First-principles data

According to r2SCAN, Sc2InSe (#166) has a mean density of states in a window of roughly ±0.2 eV centred on EF of 0.525 states/eV per atom and a mean Fermi speed of 4.078 10⁵ m/s.
At the PBEsol level, Hf6NiPt (Pm-3) shows a mean density of states in a window of roughly ±0.2 eV centred on EF of 1.136 states/eV per atom.
According to LAK, WC-type NbN (P-6m2) (+4.5% shear strain between [11-20] and [1-100]) has a mean density of states in a window of roughly ±0.2 eV centred on EF of 0.056 states/eV per atom, a strain energy of 13.80 meV per atom and a shear stress of 8.793 GPa.
At the r2SCAN level, HfPt2P2 (P-3m1) shows a mean density of states in a window of roughly ±0.2 eV centred on EF of 0.442 states/eV per atom.
According to HSE06, VIr4Ni3 (#139) has a mean density of states in a window of roughly ±0.2 eV centred on EF of 0.616 states/eV per atom, a polycrystalline shear modulus in the Voigt-Reuss-Hill approximation of 158.6 GPa, a Young's modulus (Voigt–Reuss–Hill average) of 406.2 GPa, an elastic tensor component C11 of 502.1 GPa, an elastic tensor component C12 of 197.7 GPa and an elastic tensor component C13 of 247.2 GPa.
According to LDA, CaAu5Pb2 (Immm) has a mean density of states in a window of roughly ±0.2 eV centred on EF of 0.326 states/eV per atom.
According to BEEF-vdW, YScGe (#139) (at the lattice parameters of YNbGe) has a mean density of states in a window of roughly ±0.2 eV centred on EF of 1.354 states/eV per atom.
At the WC level, CsCl-type TiRu (-1% [111] uniaxial strain) shows a mean density of states in a window of roughly ±0.2 eV centred on EF of 0.265 states/eV per atom, a mean Fermi speed of 6.720 10⁵ m/s, a strain energy of 1.093 meV per atom and a uniaxial stress (tension positive) of -2.497 GPa.